Simulation summary

With DFT-PBEsol, we obtain for ordered Hf0.5Zr0.5O2 (space group Cmmm) a polycrystalline shear wave velocity of 3.670 km s⁻¹ and a θ_D from elastic constants of 524.6 K.